Computed values

[r2SCAN0] scheelite-type PbWO4 [I41/a, no. 88], r²SCAN-relaxed geometry: calculated min. direct gap = 5.53 eV [experiment: band gap = 3.9 eV (scheelite)]
[PBE0] CsTmZnTe3 [Cmcm] (remark: 4f levels left out): calculated min. direct gap = 2.80 eV